Computed values

* Sc2O2Se (space group P-3m1): DFT (PBEsol) ΘD (elastic) 545.4 K
* monoclinic Ca3YPt4Cd2 (space group No. 5): r2SCAN+SOC calculated E_gap 0.00 eV
* trigonal CsNaCrCl6 (space group No. 149), using the CsNaMoCl6 cell parameters: MVS magnetization M 0.22 Bohr magnetons per atom
* trigonal Hf2Sn3S4Se6 (space group No. 156): evGW0@r2SCAN calculated minimum vertical band gap 1.884 eV